Computed values

When SrCoV3O8 (R-3m) is calculated with PBE+U, the highest spin magnetic moment among all atomic sites is 2.690 μB.
We ran PBEsol on ordered FeS0.5Se0.5 (#11) and found that its highest spin magnetic moment among all atomic sites is 2.524 μB.
We ran PBEsol on MgNiCr4O8 (#216) (+1.2% biaxial strain parallel to (111)) (remark: doubtful: a reported test of magnetic order or of stability may not show what is said of it) and found that its highest spin magnetic moment among all atomic sites is 2.295 μB.
When WV2MoO10 (#81) (+2% [100] uniaxial strain, lateral dimensions fixed) is calculated with HSE06, the highest spin magnetic moment among all atomic sites is 1.020 μB.
We ran PBE+U on K2CrO3 (#64) and found that its highest spin magnetic moment among all atomic sites is 1.910 μB.
When BaPbMn2O6 (#187) is calculated with LDA, the highest spin magnetic moment among all atomic sites is 2.583 μB.
We ran PBE+U on GdIr2B2 (#70) and found that its highest spin magnetic moment among all atomic sites is 6.940 μB.
When NaV2O5 (Pmmn) (started as Pmmn) is calculated with PBE, the highest spin magnetic moment among all atomic sites is 0.628 μB.
We ran r²SCAN on YBiV2O8 (#119) and found that its highest spin magnetic moment among all atomic sites is 0.000 μB.
When ScCuCr2S4 (#123) is calculated with RPBE, the highest spin magnetic moment among all atomic sites is 0.782 μB.
When LaYCr2O6 (#146) (+2% uniaxial strain parallel to [0001]) is calculated with r2SCAN+rVV10, the highest spin magnetic moment among all atomic sites is 2.762 μB.
We ran PBE+U on Ni2InAlO5 (P63/mmc) and found that its highest spin magnetic moment among all atomic sites is 1.700 μB.
When MnIn2O4 (#227) (+0.75% biaxial strain parallel to (001)) is calculated with AM05+U, the highest spin magnetic moment among all atomic sites is 4.593 μB.
When CrRu2Si (#225) is calculated with r²SCAN (remark: not the ground state), the highest spin magnetic moment among all atomic sites is 2.231 μB.
When Zr9CoNi6Tl14 (#225) is calculated with PBE, the highest spin magnetic moment among all atomic sites is 1.620 μB.
We ran r²SCAN on CoMgCr4O8 (#216) (remark: not the ground state) and found that its highest spin magnetic moment among all atomic sites is 2.913 μB.